compound & case & method & result \\
\hline
atomic H adsorbed on Co/Si-terminated CoSi(100) precovered with 20.5 Co per nm² & 1.17 nm² cell & rev-vdW-DF2 & d_min(H–Co), adsorbate H to surface Co 1.71 Å \\
atomic H adsorbed on bare CoSi2(111), ending in a Si-Co-Si trilayer & coverage 0.91 per nm² & rev-vdW-DF2 & d_min(H_ads-Co_surf) 1.61 Å \\